{"formula": "Ga2AlInP4", "sg": "Pmm2, orthorhombic", "xc": "GFN1-xTB (tight binding)", "atomic volume [Å3/atom]": 23}
{"formula": "Mg3CaSe4", "sg": "Cm, monoclinic", "xc": "evGW0@PBEsol", "computed lowest direct band-gap energy E_dir [eV]": 4.080}
{"formula": "In2Al4P3Sb3", "sg": "P3m1", "xc": "sX-LDA", "computed lowest direct band-gap energy E_dir [eV]": 0.631}
{"formula": "AlCu2Mg", "sg": "C2/m, monoclinic", "xc": "HSE06", "computed E_gap [eV]": 0.0}
{"formula": "In4PAsSb2", "sg": "Pmm2", "case": "+0.5% biaxial strain in the (001) plane", "xc": "PBEsol", "ΔE vs. the undeformed cell [meV atom⁻¹]": 0.317, "average in-plane normal stress (+ tensile, − compressive) [GPa]": 0.331}
{"formula": "antiperovskite Mn4N", "sg": "Pm-3m, cubic", "xc": "HSE06", "remark": "without LO-TO splitting", "highest Γ-point phonon frequency [cm⁻¹]": 554}
{"formula": "CuHg2GaS4", "sg": "I-4", "xc": "PBEsol", "elastic modulus C44 [GPa]": 34.19, "polycrystalline Poisson's ratio ν (Hill average)": 0.349, "longitudinal acoustic velocity (polycrystalline average) [km s⁻¹]": 4.038, "vt (polycrystal) [km s⁻¹]": 1.946, "elastic Debye temperature θD [K]": 234.2}
{"formula": "LaY2LuO6", "sg": "P3m1", "case": "-1% biaxial strain in the (0001) plane", "xc": "MACE-MPA-0 (machine-learned potential)", "ΔE vs. the undeformed cell [meV atom⁻¹]": 2.212, "average in-plane normal stress (+ tensile, − compressive) [GPa]": -2.539}